{"compound": "intermetallic Fe3Co2Ir3", "space_group": "P4/mmm, tetragonal", "method": "r²SCAN", "lead of the lowest order, collinear or not, over parallel spins [meV per magnetic atom]": 0.0}
{"compound": "Ni2MnO4", "space_group": "Cmmm", "method": "r²SCAN+U", "lead of the lowest order, collinear or not, over parallel spins [meV per magnetic atom]": 75}